At the HSE06 level, C on N's site next to a vacancy of N in BN (F-43m) (charge -1, spin 1/2, about Cs symmetry, nucleus: B with 4 N at 1.55 to 1.56 Å, 2.52 Å from the atom with the most spin, mean of 2 alike) (remark: in a test radical the isotropic part was over 25% off the all-electron value) shows an isotropic component of the boron-11 hyperfine interaction of 11.0 MHz and a dipolar hyperfine coupling T of ¹¹B (A∥ = a_iso + 2T) of 1.25 MHz.